Computed values

| Formula | Case | Theory | Remark | ²⁷Al C$_{Q}$ [MHz] | η | Voronoi spin population of the atom [electrons] | l = 0 projected spin population in the atom's PAW sphere [electrons] | p-projected spin magnetization within the atom's PAW sphere [electrons] | N$_{d}$↑ − N$_{d}$↓ in the atom's PAW sphere [electrons] |
|---|---|---|---|---|---|---|---|---|---|
| AlN | zirconium-for-aluminum substitution adjacent to a titanium-for-aluminum substitution, charge 0, spin 1, about Cs symmetry, nucleus: Al with 4 N at 1.83 to 1.90 Å, 3.23 Å from the atom with the most spin, mean of 2 alike | HSE | the ground state is unsure | 3.51 | 0.48 | 0.014 | 0.003 | 0.005 | 0.002 |
| alpha-Al$_{2}$O$_{3}$ | rhodium interstitial, charge 0, spin 1/2, about C1 symmetry, nucleus: Al with 5 O at 1.80 to 1.98 Å, 2.42 Å from the atom with the most spin | HSE | - | 5.29 | 0.49 | -0.010 | -0.002 | -0.003 | -0.001 |